Hf1 N4 Sc3 (space group I4/mmm, No. 139)
functional: r²SCAN
E$_{form}$: -2.18 eV atom⁻¹

Se2 Zr1 (space group R$\bar{3}$m, No. 166)
functional: r²SCAN+D4
E$_{form}$: -1.57 eV atom⁻¹

Hf2TiO6 (space group P42/mnm)
functional: r²SCAN
E$_{form}$: -3.59 eV atom⁻¹

YCu2Ge2 (space group I4/mmm)
functional: r²SCAN
E$_{form}$: -0.55 eV atom⁻¹

O3 Zr2 (space group P$\bar{4}$m2, No. 115)
functional: r²SCAN
E$_{form}$: -3.38 eV atom⁻¹

Au1 Ca1 I1 (space group P$\bar{3}$m1, No. 164)
functional: optB86b-vdW
E$_{form}$: -1.13 eV atom⁻¹

NiGa12O19 (space group R-3)
functional: r²SCAN
E$_{form}$: -2.02 eV atom⁻¹

Nb1 O6 Rb1 Sr1 Ti1 (space group Cm, No. 8)
functional: r²SCAN
E$_{form}$: -3.07 eV atom⁻¹

Ga1 H2 Sb1 Ti6 (space group I4/mmm, No. 139)
functional: r²SCAN
E$_{form}$: -0.47 eV atom⁻¹

Cd1 Rb2 Se2 Si1 Te2 (space group Fmm2, No. 42)
functional: r²SCANh
E$_{form}$: -0.92 eV atom⁻¹

As2 Cd3 Hg1 In2 S4 (space group Pm, No. 6)
functional: HSE06
E$_{form}$: -0.55 eV atom⁻¹

Al5 Be1 Pd1 Rh1 (space group P$\bar{6}$m2, No. 187)
functional: r²SCAN
E$_{form}$: -0.54 eV atom⁻¹

wurtzite AlAs
functional: r²SCAN+rVV10
E$_{form}$: -0.60 eV atom⁻¹
observed: AlAs (F-43m): formation enthalpy = -27 kcal/mol

B39 Ga4 N32 (space group P$\bar{3}$m1, No. 164)
functional: r²SCAN
E$_{form}$: -1.12 eV atom⁻¹

Ac1 O4 Ta1 (space group Pnma, No. 62)
functional: r²SCAN
E$_{form}$: -3.52 eV atom⁻¹

CuAu-ordered GaAlN2 (space group P-4m2)
functional: HSE06
E$_{form}$: -1.02 eV atom⁻¹